Computed values

| formula | space group | case | functional | remark | result |
|---|---|---|---|---|---|
| B4 zinc oxide | - | N<sub>O</sub>-V<sub>Zn</sub> pair | PBE0 | N_O–v_Zn can rearrange into a lower defect | transition level above valence band (+1/-2) 2.20 eV |
| magnesium metasilicate perovskite | - | F<sub>O</sub> center, site 4c at 0.47 0.25 0.6 | HSE06 | - | transition level above valence band (+1/-1) 6.95 eV; transition level below conduction band (+1/-1) 0.99 eV |
| Cu<sub>0.5</sub>Ag<sub>1.5</sub>ZnSiS<sub>4</sub> | Pc | configurationally random alloy | r²SCAN | - | mixing energy 8.8 meV/atom; interaction parameter 0.188 eV per shared site; density 4.30 g/cm³; volume above Vegard's law -0.1 % |
| C12H10N2O4SZn | C2/c | (010) surface, ending in 2 O over S, 2 O, half a plane of H, Zn, C2H2, C2N2 and C4H2, from the bulk band edges | r2SCAN+rVV10 | - | electron affinity 6.16 eV |
| Mg3MoN4 | Pmn21 | Mo on Mg's site, site 4b at 0.25 0.33 0.5 | HSE06 | - | transition level above valence band (+4/+3) 0.70 eV; transition level below conduction band (+4/+3) 3.55 eV; transition level above valence band (+3/+2) 1.37 eV; transition level below conduction band (+3/+2) 2.89 eV; transition level above valence band (+2/+1) 2.15 eV; transition level below conduction band (+2/+1) 2.11 eV |
| Na3As-type lithium phosphide | - | vanadium-for-Li substitution, site 4f at 1/3 2/3 0.58, in the growth that favours it most | r2SCAN with HSE06 band edges | - | formation energy with Fermi level in mid gap 1.08 eV |
| hexagonal tantalum disilicide | - | isolated Ir impurity | r²SCAN | it replaces Ta | heat of solution at saturation 1.75 eV; change of volume -4.2 Å³ per solute atom; strongest binding with a neighbouring vacancy 0.87 eV |
| rhombohedral BiScS<sub>2</sub>(01-12) surface | R-3m | top layer S, then BiSc | r²SCAN | - | outer atoms move out from slab middle (S) 0.07 Å |
| Al4B6O15 | R3 | (10-10) surface, ending in O over B (out of BO2), O, BO (out of B4O4) and O, from the bulk band edges | r²SCAN | - | ionization energy 8.58 eV |
| Cu6SnWS8 | F-43m | S vacancy, site 16e at 0.38 0.38 0.38, in the growth that favours it most | r2SCAN with HSE06 band edges | further charges may be stable | formation energy with Fermi level in mid gap 1.35 eV |
| AgIrSbO6 | P-31c | (0001) surface, ending in half a plane of Ag over 3 O | r²SCAN | - | tensile surface stress averaged over directions -0.8 N/m |
| monoclinic ordered In<sub>0.75</sub>Al<sub>0.25</sub>N | Cm | N<sub>Al</sub> center, in equilibrium with the phases into which the crystal would decompose | r2SCAN with HSE06 band edges | - | formation energy with Fermi level at valence band top (charge +2) 3.84 eV; formation energy with Fermi level at valence band top (charge +1) 4.95 eV; formation energy with Fermi level at valence band top (charge -2) 8.68 eV |
| cubic Mg<sub>5</sub>Pd<sub>10</sub>Si<sub>16</sub>(111) surface | F-43m | top layer MgSi<sub>6</sub>, then Mg | r²SCAN | - | work function 3.96 eV |
| zinc-blende GaN | F-43m | interstitial H, in the growth that favours it most | r2SCAN with HSE06 band edges | - | formation energy with Fermi level at valence band top (charge +1) 0.29 eV; formation energy with Fermi level at valence band top (charge -1) 5.59 eV |
| monoclinic lithium chromium pyrophosphate (LiCrP<sub>2</sub>O<sub>7</sub>) | P2<sub>1</sub> | (100) facet, top layer O, then O | r2SCAN+U | - | surface energy 0.98 J/m² |
| α-NaFeO2-type SrHfN<sub>2</sub> | - | Mn<sub>Hf</sub> center, in the growth that favours it most | r2SCAN with HSE06 band edges | further charges may be stable | formation energy with Fermi level in mid gap 1.91 eV |